Simulation summary

r2SCAN predicts that niobium (Im-3m) (shear plane (110), shear direction [001], remaining stresses zero) (remark: the structure may change to another form before the highest stress) has a relative change in shear-plane spacing at 21% shear strain of 1.3 %, a relative change in shear-plane spacing at 24.5% shear strain of 2.0 %, a relative change in shear-plane spacing at 28% shear strain of 3.1 % and a relative change in shear-plane spacing at 31.5% shear strain of 4.4 %.

PBEsol predicts that Ni_4 on β-Si3N4(10-10) (4.5 NH2 nm⁻² and 4.5 NH nm⁻²) (minimum-energy configuration found, non-reacted with the surface) (remark: the same calculation in r2SCAN+rVV10 missed its lab check; may include a change of the surface itself; an atom lies within the surface) has a binding energy per atom relative to isolated adatoms (positive = bound) of 0.78 eV and a dissociation energy for loss of one atom as an isolated adatom of 0.94 eV.

r2SCAN+rVV10//rev-vdW-DF2 gives the surface reaction SiH2I2* → SiHI2* + H* on silicon-terminated tetragonal WSi2(112) precovered with 4.0 N(CH3)2/nm² (slab area 1.24 × 10⁻¹⁴ cm² per cell) (remark: the same calculation in rev-vdW-DF2 missed its lab check on clean surfaces' barriers; the barrier may be too low, as DFT didn't follow the whole path) a barrier height from the adsorbed reactant to the transition state of 0.84 eV, an activation energy of the reverse reaction from the separately adsorbed products of 1.33 eV and an ETS relative to the gas-phase reactant of 0.42 eV.

r2SCAN on r2SCAN+rVV10 geometries predicts that 2H-stacked MoS2 (P63/mmc) in which fluorine substitutes for 1% of the sulfur atoms (impurity density 3.7×10²⁰ cm⁻³) (bulk van der Waals crystal, ordered neutral dopants, lattice fixed at undoped-host r2SCAN+rVV10 values, m (Cs) site, without spin-orbit coupling) (remark: not checked against measurements; another form is close in energy, and other methods may prefer it) has a cell volume times rms matrix element of the dopant potential between conduction states separated by 0.79 Å⁻¹ and lying 0.01 eV from the band edge of 57 eV Å³.